compound	space group	case	method	remark	result
tetragonal Hf2InAl	P4/mmm	-	r2SCAN+rVV10+SOC	-	D(E) averaged from about 0.4 eV below to about 0.4 eV above E_F 0.601 states/eV per atom
tetragonal Fe2PdNi2 (100)	P4/mbm	6.7 Å film	PBEsol+DMFT	-	calculated VBM–CBM gap 0.0 eV
RhIr2Te6	C2/m	-	PET-MAD-S 1.6 (machine-learned potential)	-	B_0 79 GPa
hexagonal SrPdP	P-6m2	-	DFT (r2SCAN)	-	D(E) averaged from about 0.2 eV below to about 0.2 eV above E_F 0.430 states/eV per atom; mean carrier speed at the Fermi energy 6.210 10⁵ m/s
tetragonal Cr8Ru	I4/mmm	point defect C(i)^0, 27-atom cell	AM05	-	D(E) averaged from about 0.4 eV below to about 0.4 eV above E_F 1.043 states/eV per atom
tetragonal RhPt3 (100)	I4/mmm	9.7 Å film	HSE12s	-	calculated VBM–CBM gap 0.0 eV
Y2Pt3PdGa4	P-4m2	neutral Pt vacancy (4-fold site), 30-atom cell	hybrid DFT (HSE06)	-	D(E) averaged from about 0.4 eV below to about 0.4 eV above E_F 0.453 states/eV per atom
monoclinic W2Mo3S2Se8	Cm	-	HSE06+D3(BJ)	doubtful: the k-points may have missed a band edge, or a crossing of bands	calculated direct gap E_g,dir 2.030 eV